First-principles data

HSE06 predicts that Au3In5Sb (No. 44) has a theoretical E_gap of 0.00 eV.
HSE06 gives a (010) slab of La2PtCuGe4 (No. 38) (8.7 Å thin film) a theoretical E_gap of 0.00 eV.
HSE06 predicts that PdNiCuIn2 (P3m1) has a theoretical E_gap of 0.00 eV.
r2SCAN gives Ag3TeSe3F (No. 160) a theoretical E_gap of 0.80 eV.
rev-vdW-DF2 predicts that CsRhSe2 (P-3m1) has a theoretical E_gap of 0.79 eV.
rVV10 predicts that AgSeO3 (No. 11) has a theoretical E_gap of 0.00 eV.
HSEsol+SOC gives CaLaIrZn (No. 5) a theoretical E_gap of 0.00 eV.
vdW-DF-cx gives a (010) slab of PdIn2 (No. 70) (12.3 Å thin film) a theoretical E_gap of 0.00 eV.